First-principles data

compound, space group, case, theory, remark, result
LiCu3S8, R-3, -, "r2SCAN, for the best-conducting or the mean polarisation", -, lowest plasmon energy for the most conductive or the average polarisation 1.96 eV
Li2RhSb, F-43m, -, "r2SCAN, for the best-conducting or the mean polarisation", -, lowest plasmon energy for the most conductive or the average polarisation 3.08 eV
ZrHCl, R-3m, -, "r2SCAN, for the best-conducting or the mean polarisation", -, lowest plasmon energy for the most conductive or the average polarisation 4.30 eV
Ta2Te3, C2/m, -, "r2SCAN, for the best-conducting or the mean polarisation", -, lowest plasmon energy for the most conductive or the average polarisation 19.13 eV
Mg2Zr2S5, P-3m1, "wavelength: 633, thickness: 10", "PBE, for the best-conducting or the mean polarisation", -, lowest plasmon energy for the most conductive or the average polarisation 18.28 eV
Na2Ca2Ta3O10, I4/mmm, -, "r2SCAN+rVV10, for the best-conducting or the mean polarisation", -, lowest plasmon energy for the most conductive or the average polarisation 1.66 eV
ScTiN2, Fd-3m, -, "r2SCAN, for the best-conducting or the mean polarisation", -, lowest plasmon energy for the most conductive or the average polarisation 1.90 eV
KCu2Se2, I4/mmm, -, "r2SCAN+rVV10, for the best-conducting or the mean polarisation", -, lowest plasmon energy for the most conductive or the average polarisation 1.56 eV
CaPdCuGe2, I-4m2, "wavelength: 633, thickness: 10", "PBEsol, for the best-conducting or the mean polarisation", above a zero of ε1 at 3.50 eV that is too damped to count, lowest plasmon energy for the most conductive or the average polarisation 14.45 eV
BaSrNb2O6, P4/mmm, -, "r2SCAN, for the best-conducting or the mean polarisation", -, lowest plasmon energy for the most conductive or the average polarisation 2.18 eV
LiSr2Mg7P2, P4/nmm, -, "r2SCAN, for the best-conducting or the mean polarisation", -, lowest plasmon energy for the most conductive or the average polarisation 12.68 eV
SrAs, R-3m, "wavelength: 633, thickness: 10", "r2SCAN+rVV10, for the best-conducting or the mean polarisation", above a zero of ε1 at 0.30 eV that is too damped to count, lowest plasmon energy for the most conductive or the average polarisation 6.99 eV
CsNb9S18, P-6m2, "wavelength: 555, thickness: 200", "PBEsol, for the best-conducting or the mean polarisation", -, lowest plasmon energy for the most conductive or the average polarisation 1.05 eV
Hg3Se, P4/mmm, "wavelength: 633, thickness: 10", "r2SCAN, for the best-conducting or the mean polarisation", -, lowest plasmon energy for the most conductive or the average polarisation 7.58 eV
KB2P2, Pmc2_1, -, "r2SCAN, for the best-conducting or the mean polarisation", -, lowest plasmon energy for the most conductive or the average polarisation 2.18 eV
zirconium diarsenide, Pnma, -, "r2SCAN+rVV10, for the best-conducting or the mean polarisation", -, lowest plasmon energy for the most conductive or the average polarisation 18.96 eV
ZrOsP, Pnma, -, "r2SCAN, for the best-conducting or the mean polarisation", -, lowest plasmon energy for the most conductive or the average polarisation 21.95 eV
Ca3Cd2, P4/mbm, "wavelength: 633, thickness: 10", "PBE, for the best-conducting or the mean polarisation", -, lowest plasmon energy for the most conductive or the average polarisation 8.38 eV
LiBaBi2Br, P4/nmm, -, "r2SCAN+rVV10, for the best-conducting or the mean polarisation", -, lowest plasmon energy for the most conductive or the average polarisation 10.76 eV
BaIn, Pm-3m, "wavelength: 633, thickness: 10", "PBE, for the best-conducting or the mean polarisation", -, lowest plasmon energy for the most conductive or the average polarisation 8.88 eV
Y2PtAg, Fm-3m, -, "r2SCAN, for the best-conducting or the mean polarisation", -, lowest plasmon energy for the most conductive or the average polarisation 11.71 eV
PdTl2, Fm-3m, -, "r2SCAN, for the best-conducting or the mean polarisation", -, lowest plasmon energy for the most conductive or the average polarisation 9.83 eV
TiTaS4, P2/m, "wavelength: 633, thickness: 10", "r2SCAN, for the best-conducting or the mean polarisation", -, lowest plasmon energy for the most conductive or the average polarisation 8.01 eV; photon energy at which the interband ε2 reaches 1 for the best-conducting or the mean polarization 0.55 eV
PtGaAl, P4/nmm, -, "r2SCAN, for the best-conducting or the mean polarisation", -, lowest plasmon energy for the most conductive or the average polarisation 16.74 eV
HfSbTe, P4/nmm, -, "r2SCAN+D4, for the best-conducting or the mean polarisation", -, lowest plasmon energy for the most conductive or the average polarisation 17.76 eV
MgPt2Ga2Ge, P-4m2, -, "r2SCAN, for the best-conducting or the mean polarisation", -, lowest plasmon energy for the most conductive or the average polarisation 16.21 eV
LiSb2, P4/mmm, -, "r2SCAN, for the best-conducting or the mean polarisation", -, lowest plasmon energy for the most conductive or the average polarisation 4.51 eV
Pt2Ge, Fm-3m, -, "r2SCAN, for the best-conducting or the mean polarisation", above a zero of ε1 at 2.93 eV that is too damped to count, lowest plasmon energy for the most conductive or the average polarisation 21.83 eV
beta-LuAlB4, -, "wavelength: 633, thickness: 10", "r2SCAN+rVV10, for the best-conducting or the mean polarisation", -, lowest plasmon energy for the most conductive or the average polarisation 20.31 eV
RhPtZn2, Fm-3m, -, "r2SCAN, for the best-conducting or the mean polarisation", -, lowest plasmon energy for the most conductive or the average polarisation 19.43 eV
PdInSb, I4/mmm, -, "r2SCAN, for the best-conducting or the mean polarisation", -, lowest plasmon energy for the most conductive or the average polarisation 12.65 eV
Rh5CdZnIn37, P1, -, "r2SCAN, for the best-conducting or the mean polarisation", -, lowest plasmon energy for the most conductive or the average polarisation 11.86 eV